Computed values

## double perovskite tricalcium tungstate, +1.2% uniaxial strain along [100]
r²SCAN results
remark: doubtful
direction-averaged hole mass m_h (harmonic mean): 3.887 mₑ

## bismuth oxyfluoride (BiOF) (space group R-3m), +3% shear strain between [1-100] and [0001]
rVV10 results
remark: doubtful
direction-averaged hole mass m_h (harmonic mean): 1.661 mₑ

## Al2HfF8 (space group C2/m), +2% biaxial strain in the (010) plane
r²SCAN results
direction-averaged hole mass m_h (harmonic mean): 2.178 mₑ
energy difference ΔE with respect to the unstrained lattice: 4.572 meV/atom
mean in-plane stress σ_∥ (positive = tensile): 3.228 GPa

## Al3Ga5Sb8 (space group R3m)
r²SCAN results
direction-averaged hole mass m_h (harmonic mean): 0.110 mₑ

## Cd2Zn2HgSTe4 (space group P1), P1 order with 56% unlike pairs
WC results
direction-averaged hole mass m_h (harmonic mean): 0.145 mₑ

## SnZrSSe3 (space group P21/m)
rev-vdW-DF2 results
remark: doubtful: the gap is so narrow that the bands may be inverted
direction-averaged hole mass m_h (harmonic mean): 0.597 mₑ

## Sn5HfN8 (space group R-3m)
AM05 results
remark: doubtful
direction-averaged hole mass m_h (harmonic mean): 1.204 mₑ

## Ag3BrI2 (space group Imm2)
GFN1-xTB (tight binding) results
direction-averaged hole mass m_h (harmonic mean): 0.786 mₑ
Voigt–Reuss–Hill shear modulus: 8.02 GPa
polycrystalline Young's modulus (Hill): 22.55 GPa
ν_H: 0.406
aggregate compressional wave velocity V_P: 3.099 km/s

## CdCuNaS2 (space group P3m1), at 6 GPa
r²SCAN+rVV10 results
remark: doubtful
direction-averaged hole mass m_h (harmonic mean): 0.392 mₑ

## tungsten thiotetrabromide (WSBr4) (space group P-1), at 0.5 GPa
rev-vdW-DF2 results
remark: doubtful
direction-averaged hole mass m_h (harmonic mean): 1.406 mₑ

## Cd2PbSSe2 (space group Cm)
optB86b-vdW results
remark: doubtful
direction-averaged hole mass m_h (harmonic mean): 0.946 mₑ

## IrAgCs2Cl6 (space group Fm-3m)
MN15-L results
direction-averaged hole mass m_h (harmonic mean): 2.687 mₑ

## Ba2GeS3 (space group C2/c)
SOGGA results
remark: doubtful
direction-averaged hole mass m_h (harmonic mean): 1.574 mₑ

## SrZnSSe (space group R3m)
LDA+U results
direction-averaged hole mass m_h (harmonic mean): 0.359 mₑ

## β-cristobalite silica (space group I-42d)
GGA-PBEsol results
remark: doubtful: two programs disagree under PBEsol
direction-averaged hole mass m_h (harmonic mean): 3.835 mₑ

## Al6AsP5 (space group Cm), +2% uniaxial strain along [001], other dimensions held
LAK results
direction-averaged hole mass m_h (harmonic mean): 0.375 mₑ

## LuKTe2 (space group R-3m)
LDA results
direction-averaged hole mass m_h (harmonic mean): 0.277 mₑ

## MgPb3Se4 (space group R-3m)
r²SCAN results
direction-averaged hole mass m_h (harmonic mean): 0.176 mₑ

## CsNa2TaSe4 (space group I-42m)
AM05 results
direction-averaged hole mass m_h (harmonic mean): 1.208 mₑ
Voigt–Reuss–Hill shear modulus: 6.76 GPa
polycrystalline Young's modulus (Hill): 17.91 GPa
elastic stiffness c11: 35.37 GPa
elastic stiffness c12: 15.09 GPa

## ZrIn2Br6 (space group R-3)
LDA results
remark: doubtful
direction-averaged hole mass m_h (harmonic mean): 1.020 mₑ

## Hf2CN4 (space group P-3m1), +2% biaxial strain in the (0001) plane
SCAN+rVV10 results
direction-averaged hole mass m_h (harmonic mean): 1.080 mₑ
energy difference ΔE with respect to the unstrained lattice: 8.971 meV/atom
mean in-plane stress σ_∥ (positive = tensile): 6.154 GPa

## TiAg2BaTeS2Se (space group P1)
LDA results
direction-averaged hole mass m_h (harmonic mean): 0.654 mₑ

## SnMg2SiN4 (space group I-42m)
TPSS results
direction-averaged hole mass m_h (harmonic mean): 1.359 mₑ

## LaSH (space group P-6m2)
r²SCAN results
direction-averaged hole mass m_h (harmonic mean): 0.466 mₑ